* orthorhombic SrMoO₃: PBEsol volume per atom 12.3 Å³ per atom